With HSE06 hybrid DFT, we obtain for LiNaAlGaS₄ (No. 82) an E_form of -1.2 eV per atom. Calculations on HfPtCuIn (F-43m) with WC yield an E_form of -0.6 eV per atom. With r2SCAN meta-GGA, we obtain for Hg₄SSe₃ (No. 166) an E_form of -0.1 eV per atom. With PBEsol+D3(BJ), we obtain for MgLi2SnSe4 (I-4) an E_form of -0.9 eV per atom. Calculations on TlGeSbBr6 (P312) with vdW-DF2 (remark: doubtful: it relaxed to a cell whose proportions differ from the given one's by over 8%) yield an E_form of -1.1 eV per atom. Calculations on In2SSe2 (C2/m) with optB88-vdW (remark: doubtful: it includes the strain energy of another functional's geometry) yield an E_form of -0.5 eV per atom. With r²SCAN+D3(BJ), we obtain for NaInH₄ (No. 63) an E_form of 0.0 eV per atom. With MACE-MPA-0 (machine-learned potential), we obtain for V₂MoPd (No. 129) an E_form of -0.2 eV per atom.